Simulation summary

- LiMgScIrO6 in R3: r²SCAN maximum local magnetic moment 1.10 μB, μ0M 0.00 T, energy gain of the FM state over the most stable alternative spin configuration -63 meV per magnetic atom
- Mg₄Mn₅(AsO₄)₆ in C2, No. 5: r²SCAN+U maximum local magnetic moment 4.24 μB, μ0M 0.00 T, energy gain of the FM state over the most stable alternative spin configuration -7 meV per magnetic atom